Calculated properties

r2SCAN run on Y3Cu4Ge2Si2 in #71 finished: resistivity times mean free path along worst axis = 53.0 ×10⁻¹⁶ Ω m²
r2SCAN run on SrY4Mg5 intermetallic in #123 finished: resistivity times mean free path along worst axis = 32.0 ×10⁻¹⁶ Ω m², spin polarisation of current = 14 %
r2SCAN run on Hf2AlN MAX phase finished: resistivity times mean free path along worst axis = 19.2 ×10⁻¹⁶ Ω m²
r2SCAN run on Zr4CoNiBi2 intermetallic in #6 finished: resistivity times mean free path along worst axis = 40.9 ×10⁻¹⁶ Ω m²
r2SCAN run on ErOsB2 (erbium osmium boride) in #62 finished: resistivity times mean free path along worst axis = 36.5 ×10⁻¹⁶ Ω m²
r2SCAN run on Nb4Ir5Al intermetallic in #123 finished: resistivity times mean free path along worst axis = 13.1 ×10⁻¹⁶ Ω m²
r2SCAN run on Fe2CoPt3 intermetallic in #65 finished: resistivity times mean free path along worst axis = 12.2 ×10⁻¹⁶ Ω m², spin polarisation of current = 60 %
r2SCAN run on Ba2Mg2SnSi (barium magnesium tin silicide) in #99 finished: resistivity times mean free path along worst axis = 309 ×10⁻¹⁶ Ω m²
r2SCAN run on Sr2Au2Ga3 intermetallic in #12 finished: resistivity times mean free path along worst axis = 58.8 ×10⁻¹⁶ Ω m²
r2SCAN run on Ru2TaGe (ruthenium tantalum germanide) in #139 finished: resistivity times mean free path along worst axis = 63.7 ×10⁻¹⁶ Ω m²
r2SCAN run on TmPdGe (thulium palladium germanide) in #44 finished: resistivity times mean free path along worst axis = 48.3 ×10⁻¹⁶ Ω m²
r2SCAN run on MoRhPt3 intermetallic in #8 finished: resistivity times mean free path along worst axis = 19.9 ×10⁻¹⁶ Ω m²
r2SCAN run on Co5Zn2AlB2 (cobalt zinc aluminum boride) in #127 finished: resistivity times mean free path along worst axis = 24.9 ×10⁻¹⁶ Ω m²
r2SCAN run on Mg5Pt6Cu intermetallic in #71 finished: resistivity times mean free path along worst axis = 13.4 ×10⁻¹⁶ Ω m²
r2SCAN run on Zr2CuSi2 in C2/m finished: resistivity times mean free path along worst axis = 23.7 ×10⁻¹⁶ Ω m²
r2SCAN run on LaMgZnGe2 (lanthanum magnesium zinc germanide) in #119 finished: resistivity times mean free path along worst axis = 26.3 ×10⁻¹⁶ Ω m²